V_Ge near the SiO<sub>2</sub>/Si<sub>0.25</sub>Ge<sub>0.75</sub>(001) interface (Si<sub>0.25</sub>Ge<sub>0.75</sub> strain-relaxed), 9.0 Å into Si<sub>0.25</sub>Ge<sub>0.75</sub> from interface 2, local environment 3 Ge + 1 Si by HSE06 (remark: one site in one model; shallow levels aren't counted; a nearby site is lower; a lower state of another sort isn't counted) -> stable charge with the Fermi level at the VBM of Si0.25Ge0.75 0.00 e, stable charge with the Fermi level at the CBM of Si0.25Ge0.75 -2 e